Ba2HgZnO4 (P4/mmm, #123) / PET-OMat-S (machine-learned potential) (remark: without LO-TO splitting) / ω_max(Γ) 587 1/cm
CdMnTe2 (Pmmm, #47) / PBEsol / lattice parameter a 4.110 Å / b 4.133 Å / unit-cell edge length c 5.872 Å / crystallographic density D_x 7.035 g/cm^3 / mean nearest-neighbour (NN) spacing 2.914 Å / shortest Te–neighbor distance in the first coordination shell 2.914 Å
Mn2Fe3Ni5 (P2/m, #10), +3% biaxial strain in the (001) plane / PBE / magnetic moment per atom 1.88 Bohr magnetons per atom
δ-tungsten mononitride (P-6m2, #187), -0.8% uniaxial strain along [1-100] / PBE / lattice parameter a 2.855 Å / unit-cell edge length c 2.915 Å / crystallographic density D_x 15.89 g/cm^3 / mean nearest-neighbour (NN) spacing 2.199 Å / shortest W–neighbor distance in the first coordination shell 2.199 Å / longest W–neighbour distance in the first coordination sphere 2.205 Å; vs measured: unstrained WN (hexagonal, P-6m2): density = 15.94 g/cm³; unstrained WN (simple hexagonal, P-6m2): a = 2.893, c = 2.826 Å (298 K)
WCo2 (P-3m1) / r2SCAN (remark: doubtful) / atomic volume 12.6 A^3/atom
Li2TaNbO6 (R3, #146), +1.2% uniaxial strain along [0001] / MACE-MPA-0 (machine-learned potential) / atomic volume 11.0 A^3/atom
HfSiC2 (R3m, #160) / PW91 / calculated smallest valence-to-conduction band gap at the same k-point 1.258 eV
SnGeSi4N8 (Pm, #6), -1.5% biaxial strain in the (001) plane / GFN1-xTB (tight binding) (remark: doubtful) / directionally averaged hole effective mass (harmonic mean) 2.081 m₀
CeAlGe (I4_1md, #109), -1.5% uniaxial strain along [100] / PBEsol / density of states N(E) averaged over approximately E_F ± 0.2 eV 2.139 states/eV per atom / spin polarization around the Fermi energy 75.86 % / highest spin moment of any atom 0.685 μ_B / E_strain 1.241 meV atom⁻¹ / uniaxial stress (tension positive) -1.225 GPa
Zr2PtNiSi4 (Pm, #6) / r2SCAN (remark: doubtful: it includes the strain energy of another functional's geometry) / heat of formation -0.67 eV/atom
Ir4CoCu4Al7 (Cmm2, #35), -1.5% biaxial strain in the (100) plane / MACE-MPA-0 (machine-learned potential) / E_strain 6.504 meV atom⁻¹ / average of the two in-plane principal stresses (tension taken as positive) -5.241 GPa
Ba3Ni4Si16 (I4/mmm, #139) / PBE / highest spin moment of any atom 0.000 μ_B